w-AlN, Ge_N, net spin moment: 3 μB for charge +2, 2 μB for charge +1 | r²SCAN (remark: such values missed their lab check) | Franck–Condon shift d_FC in charge state +2, from the geometry of charge state +1 0.69 eV | S (q = +2, from the q = +1 geometry) 15 | ħω_eff, charge state q = +2, along the +2/+1 configuration coordinate 37 meV | Franck–Condon shift d_FC in charge state +1, from the geometry of charge state +2 0.73 eV | S (q = +1, from the q = +2 geometry) 16 | ħω_eff, charge state q = +1, along the +2/+1 configuration coordinate 37 meV
clean molybdenum (110) surface, reaction Hf(NMe2)4 → C8H23HfN4* + H* (by C-H scission; Hf(NMe2)4 = tetrakis(dimethylamido)hafnium) at a full inhibitor layer of butanethiol (bound by BuSH → C4H9S* + ½ H2; 5.9 per nm²), less one molecule per cell,, A = 1.54 nm² per cell | r2SCAN+rVV10 (remark: an unconfirmed saddle) | Bader net atomic charge of the reacting Mo at the saddle point 0.14 e | Bader net atomic charge of the reacting C at the saddle point 0.49 e | Bader net atomic charge of the reacting H at the saddle point -0.36 e
Al2O3 in the amorphous state, reaction Al-O + NH3 → Al-NH2 + H-O of one molecule with one Al-O bond, attack at the Al of one AlO5 unit, on a typical 1.91 Å bond whose leaving O is shared by 4 Al at 91°, 92° and 156° to it | r2SCAN+rVV10 (remark: barely checked against measurements; a learned potential made the glass; other bonds change too; probably about 0.2 eV too low, to judge by coupled cluster on molecules; the search is unsure in glasses with a metal; the attacked bond doesn't fully break) | energy of the activated complex relative to the free gas and the bare glass 2.34 eV
orthorhombic V3PN (Cmcm, no. 63), (111) single crystal, in-plane transport perpendicular to [1-10], fully diffuse surface scattering (p = 0) | r2SCAN + a Boltzmann size-effect model (remark: not checked against measurements; its bulk resistivity comes from a calculation that missed its lab check; the mean free path is too short for Boltzmann transport to be reliable) | 295 K resistivity of a square nanowire, 5 nm × 5 nm cross-section 69.5 micro-ohm cm | 295 K resistivity of a square nanowire, 10 nm × 10 nm cross-section 60.9 micro-ohm cm | 295 K resistivity of a square nanowire, 20 nm × 20 nm cross-section 56.8 micro-ohm cm
gas-phase dissociative ionization e⁻ + GaCpCl2 → GaCl2 + Cp⁺ + 2 e⁻ | PBE0-D3(BJ)//ωB97X-D3(BJ) (remark: not checked against measurements) | 0 K thermochemical threshold energy 10.82 eV
gaseous Ru(CO)3, name: tricarbonylruthenium | ωB97M-V without VV10//ωB97X-D3(BJ) | permanent electric dipole moment 2.71 D
amorphous mixed oxide of indium, gallium and zinc in the atomic proportions 5:1:3, O atom (bonded to 1 In and 3 Zn; 2.61 Å from the defect) at an O vacancy holding two H (charge 0; as two H on metals; the missing O was bonded to 3 In and 1 Zn; nearest metals In at 2.0 Å, In at 2.5 Å, Zn at 2.5 Å, In at 2.7 Å and In at 2.8 Å) | r²SCAN (remark: not checked against measurements; a learned potential made the glass; includes a lasting rearrangement of the glass; with the core hole its sign may differ) | O 1s XPS binding energy shift (initial-state approximation) referenced to the mean of all O sites in the defect-free film 0.04 eV | initial-state O 1s core-level shift (CLS) from the same atom's binding energy in the pristine structure 0.14 eV
cleavage of the Ge–Si bond by aqueous F⁻ in the Ge(SiH3)(OH)2-SiH3 cluster model of SiGe, direct mechanism with no adduct intermediate, 6 additional explicit waters, etchant concentration 1 mol/L | ωB97M-V/SMD//B3LYP-D4 (remark: this method missed its lab check) | electronic energy of the entrance-channel complex relative to the separated-reactant asymptote -60.1 kJ mol⁻¹ | electronic energy of the first transition state relative to the separated reactants (Ge-F forms and Ge-Si breaks) 63.4 kJ/mol | electronic energy change from the separated reactants to the intermediate in which the bond is broken and the central atom bears a new group 50.8 kJ mol⁻¹ | ΔE_elec of the H-transfer transition state TS2 vs. separated reactants 64.6 kJ mol⁻¹ | electronic energy of the exit-channel complex relative to the separated-reactant asymptote -40.9 kJ mol⁻¹
boron-doped amorphous silica (4 B per 15 Si, Si30B8O72 supercell), one H2 molecule, static geometry at the minimum-energy site of one simulation cell, centre 3.07 Å from the closest atom of the guest-free glass, closest contact H···O = 2.75 Å | r2SCAN+rVV10 (remark: the glass is a bond-switching model) | ω_harm of the guest (highest mode, fixed host) 4360 cm⁻¹ | rigid-host harmonic frequency ω of guest mode 2 (in descending order of frequency) 240 cm⁻¹ | harmonic wavenumber ν̃ of the 3rd highest guest mode in a rigid glass matrix 200 cm⁻¹ | 4th highest harmonic frequency from the guest-only partial Hessian 150 cm⁻¹ | 5th highest harmonic frequency from the guest-only partial Hessian 120 cm⁻¹
acetic acid adsorbed on fluorinated bixbyite Y2O3(111), with 3.1 bridging F per nm², molecular adsorption, coverage 0.52 nm⁻² | r2SCAN+rVV10 (remark: at best metastable, as a reacted form is lower in r2SCAN+rVV10) | Q_Bader(adsorbate), net -0.02 e | adsorption-induced vacuum level shift -0.28 eV
hydroxylated monoclinic HfO2(-111) surface (2.3 terminal OH/nm², 2.3 bridging OH/nm²), C atom (bonded to 3 H and C) of intact adsorbed SiMe3(OEt), adsorbate coverage of 0.76 per nm² | r2SCAN ΔSCF on r2SCAN+rVV10 geometries (remark: its lab check passed, but had no case like this) | C 1s core-electron binding energy (CEBE) from the adsorbate-free substrate's vacuum level on a scale anchored to one measured line 290.28 eV
Ge dangling bond (backed by two Ge and one O) with P in place of the Ge near the interface of Al2O3 on Ge(001), top interface Al2O3/Ge(001), no. 1, 0.8 Å on the Ge side | r²SCAN (remark: one site in one model; a metastable level in HSE06; the same calculation in HSE06 missed its lab check) | -1/-2 CTL with respect to the VBM of Ge 0.18 eV